Calculated properties

[r2SCAN+rVV10] Tl3Pb2US6 (space group C2/m): nearest-neighbour U–S distance = 2.63 Å, nearest-neighbour Pb–S distance = 2.94 Å, nearest-neighbour Tl–S distance = 3.11 Å
[r2SCAN + SOC] V₃LaBa₂O₁₁ (space group No. 14): band gap Eg including spin-orbit coupling (r2SCAN) = 3.93 eV
[r2SCAN+rVV10] Bi₂TlNa₂Rb₃ (space group No. 156): 4p orbital population per Rb atom (occupied states) = 6.0, occupied Rb 4p band centre relative to the VBM = -12.37 eV, 6s orbital population per Tl atom (occupied states) = 1.9, occupied Tl 6s band centre relative to the VBM = -6.14 eV, 6p orbital population per Tl atom (occupied states) = 1.5, 6s orbital population per Bi atom (occupied states) = 1.8
[r2SCAN+rVV10] C₆H₅AlO₆P₂ (space group No. 14): energy above the hull (EAH) = 106 meV per atom, cohesive energy Ec = 5.46 eV atom⁻¹, mass density = 2.13 g/cc
[r2SCAN+rVV10] C₃H₃Cu₃I₃N₃ (space group No. 62): 1s orbital population per H atom (occupied states) = 0.6, occupied H 1s band centre relative to the VBM = -8.11 eV, 5p orbital population per I atom (occupied states) = 5.5, occupied I 5p band centre relative to the VBM = -3.18 eV
[r2SCAN+U] CrSrF₆ (space group No. 148): m*_DOS (electrons) = 4.7 m0, effective density of states in the conduction band at room temperature = 2.5e+20 cm^-3, energy separation to the next conduction band of the same spin = 2.88 eV, spin splitting between the conduction band edges = 1.53 eV, effective mass of holes = 12 m0, hole density-of-states effective mass = 12 m0
[r2SCAN+rVV10] HfPuRb₂Te₄ (space group No. 10): DOS(EF) (with SOC) = 0.46 per eV per atom
[DFT-r2SCAN] Ni₃Co₃Cr₂ (space group No. 47): reflectance at 450 nm = 66 %, reflectance at 550 nm = 70 %, reflectance at 633 nm = 69 %, reflectance at 650 nm = 68 %
[DFT-r2SCAN] BeMoWB (space group No. 38): Drude plasma frequency = 5.67 eV, root-mean-square Fermi velocity = 5.73 ×10⁵ m/s, bulk resistivity × electron mean free path = 9.59 ×10⁻¹⁶ Ω m², minimum plasma energy ħω_p = 4.86 eV, ωp,max = 6.27 eV, resistivity–mean free path product along the best axis = 7.85 ×10⁻¹⁶ Ω m²
[DFT-r2SCAN] HfZr3Bi2P2 (space group P3m1): electric field gradient (EFG) Vzz at hafnium nuclei = -4.22 ×10²¹ V/m², asymmetry parameter of the electric field gradient at Hf = 0.00, magnitude of e²qQ/h at the Hf site = 344 MHz, highest Hf NQR frequency = 73.6 MHz
[r2SCAN+U] NpFeCdO₆ (space group No. 102): energy separation to the next conduction band of the same spin = 0.00 eV, effective mass of holes = 5.9 m0, hole density-of-states effective mass = 7.9 m0, valence-band effective DOS at room temperature = 5.6e+20 cm^-3, energy offset ΔE to the next same-spin valence band = 0.02 eV
[DFT-r2SCAN] CuLa₂SbS₅ (space group No. 46), 121Sb Mössbauer parameters: isomer shift (IS) at the Sb site relative to InSb = -4.57 mm/s, eQV_zz(Sb) = 10.16 mm/s, electric field gradient (EFG) Vzz at antimony nuclei = -23.2 ×10²¹ V/m², asymmetry parameter of the electric field gradient at Sb = 0.20